the aqueous cleavage of the Si-Si bond of SiH3-SiH3 (a cluster model of silicon) by NH3 (3 further explicit waters, etchant at 1 mol/L, direct path with no adduct) was studied in ωB97M-V/C-PCM//B3LYP-D4 (remark: this method missed its lab check; no saddle was found, so a constrained structure stands in for it), where its Gibbs free energy change from the isolated reactants to the first transition state, where the silicon–nitrogen bond forms and the silicon–silicon bond breaks, at 25 °C equals 147.0 kJ/mol.